First-principles data

We ran DFT-PBE on LaN₂ (I4/mmm) (non-spin-polarized) and found that its volume per atom is 14.6 A^3/atom.

We ran DFT-r2SCAN on SrYPd2 (Pmmn) and found that its volume per atom is 24.9 A^3/atom.